Compound, Case, Theory, Remark, ¹⁷O quadrupolar coupling constant C_Q [MHz]
amorphous InGaZnO4 quenched at 270 K/ps, "O atom (bonded to 2 In and 2 Zn; 3.23 Å from the defect) at an O vacancy holding two H (charge +2; as one H on metal and a hydroxyl; the missing O was bonded to 2 Ga and 1 Zn; nearest metals Ga at 1.8 Å, Zn at 1.9 Å, Ga at 2.4 Å, In at 2.8 Å and Zn at 3.6 Å)", HSE06 on r2SCAN geometries, such values missed their lab check; a learned potential made the glass; includes a lasting rearrangement of the glass, -2.60